{"compound": "ordered Ta0.0625Nb0.9375", "space_group": "#65", "system": "neutral Nb vacancy (site 5 of 7), supercell of 32 atoms", "method": "r²SCAN", "mean outward shift of the defect site's first shell of neighbours [Å]": -0.072, "largest shift of a host atom [Å]": 0.084}